DFT results

When the gas-phase reaction AlH2(EtCp) → AlH(EtCp) + H is calculated with PBE0-D3(BJ) (remark: not checked against measurements), the ΔHr(T = 298 K) is 316.2 kJ/mol and the entropy of reaction at 298 K and 1 bar is 114 J/(mol K). When the gas-phase reaction cyclo[C(CH2CH3)CH2CH2CH2CH2CH] → cyclo[C(CH2)CH2CH2CH2CH2CH] + CH3 is calculated with r2SCAN+rVV10//PBE0-D3(BJ), the ΔHr(T = 298 K) is 276.8 kJ/mol. When the gas-phase reaction PH2Cl → PH + HCl is calculated with ωB97M-V//PBE0-D3(BJ) (remark: not checked against measurements), the 298 K reaction enthalpy is 227.6 kJ/mol, the ΔG (298 K, 1 bar) is 190 kJ/mol, the ΔG (500 K, 1 bar) is 164 kJ/mol and the ΔG (700 K, 1 bar) is 137 kJ/mol. We ran CCSD(T)//PBE0-D3(BJ) on the gas-phase reaction In(nBu)Cl2 → InHCl2 + C4H8 (C4H8: 1-butene) (remark: not checked against measurements) and found that its 298 K reaction enthalpy is 112.1 kJ/mol. We ran ωB97M(2)//PBE0-D3(BJ) on the gas-phase reaction CaEt2 → CaHEt + C2H4 (remark: not checked against measurements) and found that its 298 K reaction enthalpy is 86.9 kJ/mol. When the gas-phase reaction Sr(OEt)2 → SrH(OEt) + MeCHO is calculated with PBE0-D3(BJ) (remark: not checked against measurements), the 298 K reaction enthalpy is 226.3 kJ/mol and the entropy of reaction at 298 K and 1 bar is 165 J/(mol K). When the gas-phase reaction Ir(hfac)(CO)2 + H2 → IrH(CO)2 + Hhfac (hfac: hexafluoroacetylacetonato) is calculated with CCSD(T)//PBE0-D3(BJ) (remark: not checked against measurements), the 298 K reaction enthalpy is 194.0 kJ/mol. When the gas-phase reaction Ti(CH3CH(CH3)O)4 → Ti(CH3CH(CH3)O)3 + CH3CH(CH3)O is calculated with optB88-vdW//PBE0-D3(BJ) (remark: not checked against measurements), the ΔHr(T = 298 K) is 420.2 kJ/mol. When the gas-phase reaction Mo(CO)5 + Si(OH)(CH3)(OSiH3)2 → MoH(OSi(CH3)(OSiH3)2)(CO)5 (second reactant: a molecular model of a silanol beside a methyl; surface modeled: a low-k organosilicate) is calculated with r2SCAN-D4//ωB97X-D3(BJ) (remark: not checked against measurements; the product's new H bridges the metal and a ligand's carbon), the ΔHr(T = 298 K) is 12.6 kJ/mol. When the gas-phase reaction Si(OiPr)4 + HF → SiF(OiPr)3 + iPrOH is calculated with PBE0-D3(BJ) (remark: not checked against measurements), the 298 K reaction enthalpy is -29.8 kJ/mol and the entropy of reaction at 298 K and 1 bar is 60 J/(mol K). We ran CCSD(T)//PBE0-D3(BJ) on the gas-phase reaction SeH(CF3) → Se + CHF3 (remark: not checked against measurements) and found that its 298 K reaction enthalpy is 131.8 kJ/mol. We ran RPBE//PBE0-D3(BJ) on the gas-phase reaction Al(CH3)ClF → Al(CH3)F + Cl (remark: not checked against measurements) and found that its ΔHr(T = 298 K) is 459.5 kJ/mol. We ran CCSD(T)//ωB97X-D3(BJ) on the gas-phase silylation reaction ScBr3 + SiH2Cl2 → Sc(SiHCl2)Br2 + HBr (remark: not checked against measurements) and found that its ΔHr(T = 298 K) is 153.4 kJ/mol. When the gas-phase reaction CH3CH2SH + Si(O)(OSiH3)2 → Si(OH)(OSiH3)2(SCH2CH3) (second reactant: a molecular model of a silanone, which is an Si=O; surface modeled: silica) is calculated with CCSD(T)//ωB97X-D3(BJ) (remark: not checked against measurements), the ΔHr(T = 298 K) is -243.4 kJ/mol. We ran CCSD(T)//PBE0-D3(BJ) on the gas-phase reaction Si(CH3)3(OH) → C2H6 + Si(CH3)(OH) (remark: not checked against measurements) and found that its ΔHr(T = 298 K) is 229.6 kJ/mol. When the gas-phase reaction NbBr5 → NbBr4 + Br is calculated with ωB97M-V//PBE0-D3(BJ) (remark: not checked against measurements; unsure, as CCSD(T) disagrees), the ΔHr(T = 298 K) is 180.8 kJ/mol.